DFT (PBEsol) predicts that Ga₂PSb (P4̄m2) (P-4m2 order with 50% unlike pairs) has a ΔEf of -0.19 eV/atom.